{"compound": "tetragonal Ca2P3Pt7Zn", "space_group": "I-4m2", "system": "neutral platinum vacancy (V_Pt) (site 1 of 4), 26-atom supercell, referenced to the pure elements", "method": "HSE", "remark": "doubtful: it includes the strain energy of another functional's geometry", "formation energy [eV]": 1.85}
{"compound": "La3Pd", "space_group": "Cmcm", "system": "neutral La vacancy (14-fold site), 24-atom cell, Pd-rich", "method": "LDA", "remark": "doubtful: it includes the strain energy of another functional's geometry", "formation energy [eV]": 1.67}
{"compound": "tetragonal B2Ti2V", "space_group": "P4/mbm", "system": "neutral titanium-on-vanadium antisite (Ti_V), 30-atom supercell, referenced to the pure elements", "method": "SevenNet-l3i5 (machine-learned potential)", "formation energy [eV]": 0.46}
{"compound": "Cd2BiAsO6", "space_group": "Cmc21", "system": "neutral Li interstitial, 40-atom cell, from the pure elements", "method": "r2SCAN+D3(BJ)-ATM", "formation energy [eV]": -0.33}
{"compound": "monoclinic Al2InN7Sc4", "space_group": "Cm", "system": "neutral indium-on-scandium antisite (In_Sc) (site 1 of 4), 42-atom supercell, referenced to the pure elements", "method": "optB88-vdW", "remark": "doubtful: it includes the strain energy of another functional's geometry", "formation energy [eV]": 5.04}
{"compound": "Mg3Rh2NiIn3", "space_group": "P-62m", "system": "neutral Ni-on-Rh antisite, 27-atom cell, from the pure elements", "method": "r²SCAN", "formation energy [eV]": 0.99}
{"compound": "hexagonal GePdPt", "space_group": "P63mc", "system": "neutral platinum self-interstitial (Pt_i), 36-atom supercell, referenced to the pure elements", "method": "GGA-PBEsol", "formation energy [eV]": 2.23}
{"compound": "LiCaAs", "space_group": "P4/nmm", "system": "neutral Li-on-Ca antisite, 24-atom cell, from the pure elements", "method": "HSE", "remark": "doubtful: it includes the strain energy of another functional's geometry", "formation energy [eV]": 1.98}
{"compound": "tetragonal NbScSi", "space_group": "P4/nmm", "system": "neutral niobium vacancy (V_Nb), 24-atom supercell, referenced to the pure elements", "method": "LDA", "remark": "doubtful: it includes the strain energy of another functional's geometry", "formation energy [eV]": 2.69}
{"compound": "rhombohedral Pd2Te3", "space_group": "R-3", "system": "neutral palladium vacancy (V_Pd) (8-fold site), 40-atom cell, Pd-rich growth conditions", "method": "GGA-PBEsol", "remark": "doubtful", "formation energy [eV]": 0.42}
{"compound": "cubic CoFeTaTi", "space_group": "F-43m", "system": "neutral tantalum-on-iron antisite (Ta_Fe), 32-atom supercell, referenced to the pure elements", "method": "SevenNet-0 (machine-learned potential)", "formation energy [eV]": 1.56}
{"compound": "Zr3RhGa5", "space_group": "P31m", "system": "neutral Rh interstitial, 27-atom cell, from the pure elements", "method": "r²SCAN", "formation energy [eV]": 2.25}